Formula; Space group; Case; Theory; Remark; Result; measured
orthorhombic NiPdGe₂; Pmm2; -; PBE; -; "D(E) averaged from about 0.2 eV below to about 0.2 eV above EF 0.309 states/eV per atom; mean Fermi velocity ⟨vF⟩ 6.078 10⁵ m/s; GH 36.45 GPa; Hill-averaged Young's modulus 99.67 GPa; Poisson's ratio (Voigt–Reuss–Hill average) 0.367; polycrystalline longitudinal elastic wave velocity vl 4.473 km/s"; -
α-W; -; (111) face, 4.6 Å thick; r2SCAN; doubtful; D(E) averaged from about 0.2 eV below to about 0.2 eV above EF 0.530 states/eV per atom; -
hexagonal AlNiY; P6̄2m; (101̄0) face, 18.1 Å thick; PBE; -; D(E) averaged from about 0.2 eV below to about 0.2 eV above EF 0.831 states/eV per atom; -
cubic TiAl₂; Fm3̄m; (111) face, 7.1 Å thick; PBE; doubtful: the cells may differ in a second way, such as a distortion that only some of them made, so their differences needn't come from the stated change; D(E) averaged from about 0.2 eV below to about 0.2 eV above EF 1.041 states/eV per atom; -
ReCoB; -; (100) film, about 8 Å thick; LDA; -; D(E) averaged from about 0.2 eV below to about 0.2 eV above EF 0.841 states/eV per atom; -
trigonal GeSi₂C₂Sn; P3m1; (112̄0) face, 7.0 Å thick; PBE; -; D(E) averaged from about 0.2 eV below to about 0.2 eV above EF 0.423 states/eV per atom; -
monoclinic Zr₂HfN₃; C2/m; (100) face, 20.6 Å thick; PBE; -; D(E) averaged from about 0.2 eV below to about 0.2 eV above EF 0.351 states/eV per atom; -
monoclinic NbZrHfTe₆; Cm; -; PBE; -; D(E) averaged from about 0.2 eV below to about 0.2 eV above EF 0.533 states/eV per atom; -
cubic Co; Fd3̄m; -; PBE; -; "D(E) averaged from about 0.2 eV below to about 0.2 eV above EF 1.157 states/eV per atom; spin polarisation in the vicinity of the Fermi level -74.82 %; largest local spin magnetic moment μ_spin 1.811 μ_B"; Co (phase not stated): ordered moment 1.71 μB (for Co, spin moment, 3d plus 4s, neutron diffraction)
CsCl-type AlFe; -; (110) face, 10.2 Å thick; PBEsol; -; "D(E) averaged from about 0.2 eV below to about 0.2 eV above EF 1.035 states/eV per atom; spin polarisation in the vicinity of the Fermi level -51.67 %; largest local spin magnetic moment μ_spin 1.970 μ_B"; -
rhombohedral Cu₃InO₂; R3̄m; (0001) face, 9.7 Å thick; RPBE; -; D(E) averaged from about 0.2 eV below to about 0.2 eV above EF 0.054 states/eV per atom; -
monoclinic ordered TiGe₀.₅Si₁.₅; C2; -; PBE; -; D(E) averaged from about 0.2 eV below to about 0.2 eV above EF 0.371 states/eV per atom; -